DFT results

C in Fd-3m, Mg on C's site, charge 0, spin 1, about C3v symmetry, nucleus: C with 4 C at 1.49 to 1.56 Å, 1.49 Å from the atom with the most spin, mean of 6 alike
functional: HSE06
carbon-13 contact hyperfine coupling: -7.26 MHz
anisotropic ¹³C HFC A_aniso (A∥ = A_iso + 2A_aniso): 1.17 MHz
integrated spin magnetization in the atom's Voronoi volume: 0.007 electrons
s-orbital spin population in the atom's PAW sphere: -0.002 electrons
N_p↑ − N_p↓ in the atom's PAW sphere: -0.001 electrons

4H-CSi in P63mc, H interstitial defect neighboring a B substitutional on Si, 4H polytype, charge -1, spin 1/2, on the hexagonal site of Si, about C3v symmetry, nucleus: C with 4 Si at 1.88 to 1.91 Å, 4.33 Å from the atom with the most spin, mean of 3 alike
functional: r2SCAN on HSE06 geometries
remark: in a test radical the isotropic part was over 25% off the all-electron value
carbon-13 contact hyperfine coupling: 28.5 MHz
anisotropic ¹³C HFC A_aniso (A∥ = A_iso + 2A_aniso): 1.41 MHz